| crystal | space group | functional | relative contribution of polar optical phonons to electron scattering in the pure crystal at 900 K [%] | n-type power factor anisotropy at 900 K (AMSET, best-axis peak over worst-axis value at the same doping) | maximum n-type power factor along the best axis at 900 K (AMSET) [μW/(cm K²)] | n-type electrical conductivity from AMSET at a carrier density of 10¹⁹ cm⁻³ and T = 900 K [S/cm] | electron mobility at n = 10¹⁹ cm⁻³ and 900 K (AMSET) [cm²/Vs] |
|---|---|---|---|---|---|---|---|
| CdCu2O4 | I41/a | AMSET without the carriers' screening of phonons (r2SCAN's bands fitted to HSE06's, with spin-orbit coupling) | 98 | 1.4 | 15.5 | 9 | 6 |
| cadmium thiogallate (CdGa2S4) | - | AMSET without the carriers' screening of phonons (r2SCAN's bands fitted to HSE06's, with spin-orbit coupling) | 95 | 1.2 | 4.1 | 43 | 27 |
| Sn2Rb2O3 | R-3m | AMSET without the carriers' screening of phonons (r2SCAN's bands fitted to HSE06's, with spin-orbit coupling) | 98 | 1.2 | 6.6 | 14 | 9 |
| GaY3S6 | Cmc21 | AMSET without the carriers' screening of phonons (r2SCAN's bands fitted to HSE06's, with spin-orbit coupling) | 97 | 2.9 | 10.7 | 5 | 3 |